Task: estimate the PBEsol result for Y4RuIr2 in R-3m.
Answer: E_form -0.60 eV atom⁻¹

Task: estimate the HSE06 result for Cu-site Ni in LiCuIn2S4 in I-4 (1-in-4 replacement).
Answer: calculated largest gap near EF 1.470 eV, calculated gap between the highest occupied and lowest unoccupied levels 1.470 eV, total spin magnetic moment of the cell 1 μB and largest atomic spin magnetic moment 0.939 μB

Q: What does vdW-DF-cx give for the (001) surface of Mn2Fe in C2/c (7.8 Å film) (remark: doubtful: it includes the strain energy of another functional's geometry)?
A: The E_surf is 3.44 J/m^2.

Task: estimate the HSE06 result for Ga-site Al in Ti3Ga in Pm-3n (1-in-8 replacement).
Answer: electronic density of states near the Fermi level (within about 0.4 eV) 0.954 states/eV per atom

Task: estimate the PBEsol result for the Ir7Rh2(11-20) surface in P-31m (9.4 Å thin film).
Answer: work function φ 5.34 eV

Q: What does PBEsol give for the SrRh2As2(100) surface in P2_1/c (8.4 Å thin film)?
A: The electronic density of states near the Fermi level (within about 0.4 eV) is 0.446 states/eV per atom.

Task: estimate the EV93 result for Ge substituting for O in scheelite-type LuVO4 in I41/a (1 in 16) (remark: doubtful: differences from other cells or methods may come from unequal k-meshes, smearings or other settings).
Answer: largest atomic spin magnetic moment 1.666 μB

Q: What does HSE06 give for Cl-site O in PbFCl-type calcium hydride chloride in P4/nmm (1-in-16 replacement)?
A: The substitutional energy is 2.07 eV.

Task: estimate the PBEsol result for Ti-site Hf in YTi2Co3 in P4/mmm (1-in-8 replacement).
Answer: electronic density of states near the Fermi level (within about 0.4 eV) 0.872 states/eV per atom, degree of spin polarisation around EF -2.61 %, total spin magnetic moment of the cell 1.548 μB and largest atomic spin magnetic moment 0.306 μB

Task: estimate the r2SCAN+rVV10 result for Ti3VC2P2 in P3m1.
Answer: electronic density of states near the Fermi level (within about 0.4 eV) 0.434 states/eV per atom

Q: What does PBEsol give for a neutral As-site vacancy (site 1 of 2) in La5YAs6 in C2/m (supercell of 36 atoms)?
A: The electronic density of states near the Fermi level (within about 0.4 eV) is 0.275 states/eV per atom.

Q: What does SevenNet-l3i5 (machine-learned potential) give for InTeS2 in R-3m?
A: The single-crystal elastic constant C11 is 60.74 GPa, the single-crystal elastic constant C12 is 46.51 GPa, the single-crystal elastic constant C13 is 65.23 GPa, the single-crystal elastic constant C33 is 216.3 GPa and the single-crystal elastic constant C44 is -0.68 GPa.